compound	system	method	remark	Pd 3d5/2 core-level binding energy relative to E$_F$ (calibrated against one experimental peak) [eV]	Pd 3d5/2 binding energy shift relative to the substrate peak [eV]
pristine palladium (111) substrate	surface Pd atom (bonded to H and 9 Pd, and to Ge of the adsorbate; 0.1 Å above the adsorbate-free surface's top heavy atom; one of 3 alike) beside reacted GeH4 (split into GeH (on Pd) and 3 × H (on Pd)), coverage 0.95 × 10¹⁴ cm⁻²	PBEsol ΔSCF on r2SCAN+rVV10 geometries	its lab check passed, but had no case like this; other products may be lower	335.82	0.73